DFT results

## Cu1 Mo2 Ni1 (Pmm2)
OFR2 results
N(E) within ~0.2 eV of E$_F$: 0.789 states/eV per atom
average v$_F$: 3.065 10⁵ m/s

## B2 cobalt aluminide (Pm$\bar{3}$m), applied [001]–[110] shear of +3%
r²SCAN results
N(E) within ~0.2 eV of E$_F$: 0.398 states/eV per atom
average v$_F$: 3.123 10⁵ m/s
strain energy per atom: 5.070 meV atom⁻¹
shear stress σ$_s$: 4.872 GPa